DFT results

r2SCAN+rVV10 gives monoclinic ZrHSe (space group Cm, No. 8) a plasma frequency for light polarized along a of 0.58 eV, a plasma frequency for light polarized along b of 1.12 eV, a plasma frequency for light polarized along c of 0.84 eV and an intraband plasma frequency maximised over crystal directions of 1.12 eV.

r2SCAN+rVV10 predicts that BaPd2Sn (space group Pmmn) has a plasma frequency for light polarized along a of 5.40 eV, a plasma frequency for light polarized along b of 4.61 eV, a plasma frequency for light polarized along c of 0.92 eV and an intraband plasma frequency maximised over crystal directions of 5.40 eV.

r2SCAN+rVV10 gives rhombohedral scandium sulfide (Sc₃S₂) (space group R-3m, No. 166) a plasma frequency for light polarized along a of 2.58 eV, a plasma frequency for light polarized along b of 2.58 eV, a plasma frequency for light polarized along c of 2.73 eV and an intraband plasma frequency maximised over crystal directions of 2.73 eV.

r2SCAN+rVV10 predicts that trigonal intermetallic Pt₂ZnGa₂ (space group P-3m1, No. 164) has a plasma frequency for light polarized along a of 7.07 eV, a plasma frequency for light polarized along b of 7.07 eV, a plasma frequency for light polarized along c of 5.80 eV and an intraband plasma frequency maximised over crystal directions of 7.07 eV.

r2SCAN+rVV10 gives cubic Ni₃GeH (space group Pm-3m, No. 221) a plasma frequency for light polarized along a of 4.70 eV, a plasma frequency for light polarized along b of 4.70 eV, a plasma frequency for light polarized along c of 4.70 eV and an intraband plasma frequency maximised over crystal directions of 4.70 eV.

r2SCAN+rVV10 predicts that trigonal lithium zirconium selenide (LiZrSe₂) (space group P-3m1, No. 164) has a plasma frequency for light polarized along a of 4.83 eV, a plasma frequency for light polarized along b of 4.83 eV, a plasma frequency for light polarized along c of 1.80 eV and an intraband plasma frequency maximised over crystal directions of 4.83 eV.

r2SCAN+rVV10 gives orthorhombic Th₅Ge₄Te (space group Immm, No. 71) a plasma frequency for light polarized along a of 3.20 eV, a plasma frequency for light polarized along b of 3.70 eV, a plasma frequency for light polarized along c of 2.35 eV and an intraband plasma frequency maximised over crystal directions of 3.70 eV.

r2SCAN+rVV10 gives Nb5Se4 (space group I4/m) a plasma frequency for light polarized along a of 2.80 eV, a plasma frequency for light polarized along b of 2.80 eV, a plasma frequency for light polarized along c of 3.68 eV and an intraband plasma frequency maximised over crystal directions of 3.68 eV.